Calculated properties

Tl4ZrTe4 (C2/m) by HISS+SOC → calculated lowest direct band-gap energy E_dir 0.946 eV
Ga2InN3 (Pmn21, #31), Cd at the In position (CdIn), 1 in every 4 substituted by DFT (PBEsol) (remark: doubtful: the k-mesh, or the interpolation on it, may be too coarse) → net spin magnetic moment per cell 0.475 Bohr magnetons, maximum spin magnetic moment on a single atom 0.086 Bohr magnetons
MgSc4AgZn2 (R-3m), (11-20) surface, 7.2 Å film by r2SCAN+SOC → electron work function 3.91 eV
BiAlSr2O6 (P21/c, #14), neutral missing Bi atom (VBi), supercell size: 40 atoms, reference: pure elements by DFT (PBEsol) (remark: doubtful: two programs disagree under PBEsol) → defect formation enthalpy ΔH_f 9.17 eV
AlAuNb (P-6m2, #187), (11-20)-oriented surface, d_slab = 6.6 Å by DFT-LDA → electronic DOS in a window of about ±0.2 eV centered on the Fermi energy 0.917 states/eV per atom
RhNb (P4/mmm, #123), Pd at the Rh position (PdRh), x_Pd = 6.25% by r2SCAN meta-GGA → a-axis length 2.849 Å, cell length c 3.860 Å, ⟨d_NN⟩ (dopant site, 12-fold coordination) 2.829 Å, relative change in mean atomic volume 0.174 %
Pt5Cr (P4/mmm, #123), (110)-oriented surface, d_slab = 7.7 Å by r2SCAN meta-GGA → net spin moment 0.48 μB/atom
BaSrMgS2I2 (I4mm) by MS2 → ΔE_f -1.96 eV per atom
Ga2Sc6N (Fm-3m, #225), Cd at the Ga position (CdGa), 1 in every 8 substituted by DFT-LDA → electronic DOS in a window of about ±0.4 eV centered on the Fermi energy 0.835 states/eV per atom
MgCN2 (R-3m, #166), (10-10)-oriented surface, d_slab = 5.6 Å by HISS (remark: doubtful: the cells may differ in a second way, such as a distortion that only some of them made, so their differences needn't come from the stated change) → E_vac − E_VBM 6.37 eV
Ca3N (P63/mcm, #193), neutral interstitial H atom (H(i)), 24-atom supercell by r2SCAN meta-GGA → greatest distance moved by any host atom 0.124 Å
GaIn2BP4 (Pm, #6), As at the P position (AsP) (site 4 of 4), 1 in every 16 substituted by AM05 (remark: doubtful: it includes the strain energy of another functional's geometry) → substitutional energy -0.19 eV
WFe2Al (P4/mmm), (110) surface, 12.1 Å film by HSEsol (remark: doubtful: it includes the strain energy of another functional's geometry) → surface formation energy 2.97 J/m2
Ti2Co, (001) film, about 10 Å thick ({100} on the underlying cubic axes), with Zr for the outermost Ti by HSE06 hybrid DFT → electron work function 3.79 eV
Bi2YLa (R-3m, #166), (11-20)-oriented surface, d_slab = 11.3 Å by TM → electronic DOS in a window of about ±0.2 eV centered on the Fermi energy 0.389 states/eV per atom
VCr (Fd-3m), (111) surface, 16.6 Å film by MS-B86bl (remark: doubtful: it includes the strain energy of another functional's geometry) → surface formation energy 3.31 J/m2